DFT results

When the reaction PH2* → PH* + H* (decomposition of an adsorbed fragment; the group's H moves to a surface As atom that is three or more bonds from its site) at two bonded surface atoms (In-PH2 and As-H) on otherwise uncovered (110) surface of InAs (1.57 nm² supercell) is calculated with r2SCAN+rVV10 (remark: the surface rearranged as it relaxed), the R(H-As) in the transition-state geometry, new bond is 1.65 Å, the transition-state interatomic distance of the P–H bond broken in the reaction is 2.01 Å and the lower bound on the size of the imaginary frequency along the reaction coordinate at the TS is 282 cm-1.
We ran r2SCAN+rVV10 on the reaction MeOH → OMe* + H* (dissociative adsorption) on pristine GaAs(110) surface (1.35 nm² supercell) and found that its R(H-As) in the transition-state geometry, new bond is 1.69 Å, its R(O-Ga) in the transition-state geometry, new bond is 1.89 Å, its transition-state interatomic distance of the H–O bond broken in the reaction is 1.47 Å and its lower bound on the size of the imaginary frequency along the reaction coordinate at the TS is 716 cm-1.